Calculated properties

Cu3TaSe2S2 (Cmm2, #35) was studied in r2SCAN, where its calculated electronic band gap equals 1.88 eV.
Within HSE06+D3, Ba3MgCd5As6 (P31m) is found to have a calculated electronic band gap of 1.30 eV.